Simulation summary

| Formula | Symmetry | Functional | Volume per atom [Å³ per atom] |
|---|---|---|---|
| TaMoIr2 | I-4m2 | MS-B86bl | 15 |
| TaWCr2 | Fm-3m | SOGGA | 14 |